Within TM, AuPbBi (P3m1) (remark: doubtful: it includes the strain energy of another functional's geometry) is found to have a formation energy per atom of 0.06 eV atom⁻¹.
Experimentally, AlSb (F-43m) has a formation enthalpy of -50.2 kJ/mol. wurtzite AlSb (P63mc) was studied in WC, where its formation energy per atom equals -0.14 eV atom⁻¹.
C₆H₁₁NSe₅ (P1) was studied in r2SCAN+D3(BJ), where its formation energy per atom equals 0.04 eV atom⁻¹.
Cs4AsI (Imma) was studied in PET-MAD-S 1.6 (machine-learned potential), where its formation energy per atom equals -0.90 eV atom⁻¹.
Within rSCAN, MgGa2GeO6 (R3) (remark: doubtful: it includes the strain energy of another functional's geometry) is found to have a formation energy per atom of -2.25 eV atom⁻¹.
Ni₄Ga₃Ge (R3) was studied in r²SCAN, where its formation energy per atom equals -0.37 eV atom⁻¹.
Within LDA, C10Br8 (P21/c) (remark: doubtful: it includes the strain energy of another functional's geometry) is found to have a formation energy per atom of 0.12 eV atom⁻¹.
Within r²SCAN, C₁₆H₄Cl₄As₄ (P1̄) (remark: doubtful: it includes the strain energy of another functional's geometry) is found to have a formation energy per atom of 0.20 eV atom⁻¹.
Within PET-OMAD-S (machine-learned potential), copper(I) tetrathiophosphate (Cu₃PS₄) (P4̄3m) is found to have a formation energy per atom of -0.31 eV atom⁻¹.
Within LDA, MnAl₆Ga₂ (P6̄2m) is found to have a formation energy per atom of -0.10 eV atom⁻¹.
SrNiBr₆ (R3̄) was studied in PBEsol, where its formation energy per atom equals -1.00 eV atom⁻¹.
Within rVV10, Pb₂Se₃ (R3̄m) is found to have a formation energy per atom of -0.29 eV atom⁻¹.